{"formula": "IrMoTa2", "sg": "P4/mmm", "case": "at the lattice parameters of Ta2MoCo", "xc": "HSE", "remark": "doubtful: differences from other cells or methods may come from unequal k-meshes, smearings or other settings; without LO-TO splitting", "highest phonon wavenumber at q = 0 (without LO–TO splitting) [cm-1]": 273}
{"formula": "antiperovskite InTi3N", "case": "+2% biaxial strain in (001), no Poisson relaxation", "xc": "DFT-LDA", "remark": "without LO-TO splitting", "highest phonon wavenumber at q = 0 (without LO–TO splitting) [cm-1]": 601}